{"compound": "otherwise H-covered Si(110)", "system": "reaction SiH3Cl(g) → SiH3* + Cl* (dissociative adsorption) at two bonded surface atoms (bare Si and bare Si), 1.25 nm² cell", "method": "RPBE//r²SCAN+rVV10", "remark": "not checked against measurements", "precursor-state adsorption energy before reaction (negative = bound) [eV]": 0.21, "reaction energy from separated reactants to product [eV]": -1.52}
{"compound": "OH-covered amorphous SiO2 (4.1 nm⁻²)", "system": "etch step (*O)3SiF + HCl(g) → (*O)2SiClF + *OH (HCl breaking the Si-O back bond), at a site where one Si atom starts bonded to F at 1.59, O at 1.60, O at 1.63, O at 1.63 Å, 1.45 nm² cell", "method": "ωB97M-V//r²SCAN+rVV10", "remark": "not checked against measurements; one patch of a glass that a learned potential made; one site of one small amorphous model; the reference surface relaxed to a lower form; the surface is metastable, as it has a lower form", "adsorption energy of the unreacted molecule (negative = exothermic) [eV]": -0.37, "reaction energy relative to the separated reactants [eV]": -0.51, "lowest reaction energy found among the sites, separated reactants to product [eV]": -1.08}